Within PET-OMat-S (machine-learned potential), rhombohedral IrCo (R3̄m, rhombohedral) (-0.8% [112̄0] uniaxial strain) (remark: not the ground state) is found to have an energy difference ΔE with respect to the unstrained lattice of 1.011 meV atom⁻¹ and a uniaxial stress σ (positive in tension) of -3.198 GPa. tetragonal TiCoGa₅ (P4/mmm, tetragonal) (+1% [001] uniaxial strain) was studied in PET-OMAD-S (machine-learned potential), where its energy difference ΔE with respect to the unstrained lattice equals 0.477 meV atom⁻¹ and its uniaxial stress σ (positive in tension) equals 0.998 GPa. orthorhombic perovskite CaTiO₃ (+2% biaxial (001) strain at constant perpendicular cell length) was studied in r2SCAN, where its energy difference ΔE with respect to the unstrained lattice equals 11.35 meV atom⁻¹ and its average in-plane normal stress (+ tensile, − compressive) equals 8.210 GPa. A sheet of ScSbSeTe2 (+2.4% biaxial strain in its plane) was studied in PBE, where its energy difference ΔE with respect to the unstrained lattice equals 7.872 meV atom⁻¹ and its avg. in-plane σ2D (tension > 0) equals 1.721 N/m. Si3Ge3N8 (Pm) (+0.75% biaxial strain in the (010) plane) was studied in MACE-MPA-0+D3(BJ) (machine-learned potential), where its energy difference ΔE with respect to the unstrained lattice equals 1.876 meV atom⁻¹ and its average in-plane normal stress (+ tensile, − compressive) equals 3.455 GPa. Within SevenNet-0 (machine-learned potential), orthorhombic FeNiB₂ (Amm2, orthorhombic) ([001]–[010] shear strain: +0.75%) is found to have an energy difference ΔE with respect to the unstrained lattice of 0.112 meV atom⁻¹ and a shear stress τ of 0.593 GPa. CuGaS2 (P4/mmm) (+3% uniaxial strain along [001]) was studied in CHGNet 0.3.0 (machine-learned potential), where its energy difference ΔE with respect to the unstrained lattice equals 6.215 meV atom⁻¹ and its uniaxial stress σ (positive in tension) equals 3.721 GPa. Within r2SCAN, gamma-Ba₄Ta₂O₉ (P6₃/m, hexagonal) (biaxially strained by -1.2% in the (0001) plane) is found to have an energy difference ΔE with respect to the unstrained lattice of 2.427 meV atom⁻¹ and an average in-plane normal stress (+ tensile, − compressive) of -1.830 GPa.